the aqueous oxidation of the Si-Si bond of Si(SiH3)(OH)2-SiH3 (a cluster model of silicon) by H2O2, 1 further explicit water, etchant at 1 mol/L, an alternative to the lowest path found, one-step oxidation
functional: DLPNO-CCSD(T)/CBS//B3LYP-D4 plus ωB97M-V/SMD solvation
remark: this method missed its lab check
ΔG‡ at 25 °C (maximum rise in G from the reactants or any prior minimum): 104.4 kJ mol⁻¹

short-circuited Mo(110)/ZrO2(001)/Mo(110) capacitor with a polar Pca2_1 film, 8 cation planes thick, bcc Mo strained to fit the film, abrupt single-domain model, polarization counted from cubic fluorite, with 1/2 O added and 1/2 H added for each outermost cation at its top interface, polarized away from the top interface
functional: PBEsol on r²SCAN+rVV10 geometries
remark: not checked against measurements
through-thickness electric field in the film (positive along P, negative against it): 0.8 MV/cm

[Cd(C6H5O7)(OH)(H2O)]²⁻ in aqueous solution, roughly trigonal bipyramidal, singlet, ligand bound by 1 alcohol OH and 2 carboxyl O, protonated at coordinated alcohol O; ligand, in any protonation state: citrate
functional: B3LYP-D4/C-PCM with no outer waters
Cd–O(carboxy) bond length, shortest: 2.245 angstrom
longest bond distance between Cd and a carboxyl O of the ligand: 2.349 angstrom
interatomic distance between Cd and the ligand's alcohol OH: 2.305 angstrom
length of the Cd–O(H) bond: 2.099 angstrom
Cd–OH₂ distance: 2.511 angstrom

anatase (titanium(IV) oxide), vanadium dopant on a titanium site, net magnetization 1 μB (q = +2), 0 μB (q = +1)
functional: r²SCAN + one-dimensional multiphonon theory with HSE06 coupling
remark: the same atoms are lower as another defect; one charge would lose its carrier to a band; the host also self-traps holes; from an extrapolated curve; such values missed their lab check badly, and real capture can be far faster
hole capture cross-section σp at room temperature via direct multiphonon emission, defect charge q = +1 before capture: 8e-19 cm²

InGaZnO4 (R3m) with Sb on 6.25% of the Ga sites (7.7×10²⁰ cm⁻³), crystal with Ga and Zn in separate layers, periodic array of neutral dopants, at the undoped r2SCAN lattice, site symmetry 3m, no spin-orbit coupling
functional: TASK on r²SCAN geometries
remark: not checked against measurements; another form is close in energy, and other methods may prefer it
theoretical ⟨E⟩ − Ev of the impurity band in the bandgap: 1.91 eV
theoretical lowest energy of the dopant-induced band in the gap, referenced to the top of the valence band: 1.71 eV
theoretical upper edge of the in-gap impurity band relative to the VBM: 1.96 eV
proportion of in-gap impurity band states occupied by electrons: 100 %
proportion of the impurity-induced gap states residing on antimony: 32 %
projection of the in-gap impurity band onto the atoms adjacent to Sb: 49 %

Ge(100)-(2×1), with one OH and one H on each dimer, and every OH on the same side of the row, O atom (in HO4Ru; bonded to Ru, and to Ge of the surface) of reacted RuO4 (turned into HO4Ru (with H from the slab, on Ge)), coverage 0.78 per nm²
functional: r²SCAN ΔSCF on r²SCAN+rVV10 geometries
remark: not checked against measurements; other products may be lower
O 1s XPS chemical shift referenced to the O atom bonded to Ru in the free RuO4 molecule: -4.74 eV
initial-state contribution to the oxygen 1s chemical shift from oxygen bonded to ruthenium in RuO4 vapour: -2.73 eV
final-state contribution to the O 1s core-level shift relative to O bonded to Ru in gas-phase RuO4: -2.01 eV

Al-terminated NiAl(100) with one Ni atom 4.3 Å below the surface replaced by Cu
functional: RPBE on rescaled rev-vdW-DF2 geometries
remark: the same calculation in rev-vdW-DF2 missed its lab check on pure metals; the clean slab may be magnetic
formation energy of substitutional Cu on the Ni site, referenced to solid Cu and ferromagnetic solid Ni: 0.86 eV

bare RuAl(110), Cl atom (in Cl3Nb; bonded to Nb, and to Ru of the surface) of reacted NbCl5 (split into Cl3Nb (on Al and Ru) and 2 × Cl (on Al and Ru)), coverage 1.00 per nm²
functional: r²SCAN ΔSCF on r²SCAN+rVV10 geometries
remark: not checked against measurements; other products may be lower
ΔEB(Cl 2p3/2) + Φ(adsorbate-free surface), relative to the average over 5 Cl bonded to Nb in gaseous NbCl5: -2.35 eV
initial-state part of the Cl 2p3/2 shift (relative to Cl bonded to Nb in gaseous NbCl5, a mean over 5 such atoms, after adding the adsorbate-free surface's work function): -0.02 eV
final-state (screening) part of the Cl 2p3/2 shift (relative to Cl bonded to Nb in gaseous NbCl5, a mean over 5 such atoms, after adding the adsorbate-free surface's work function): -2.33 eV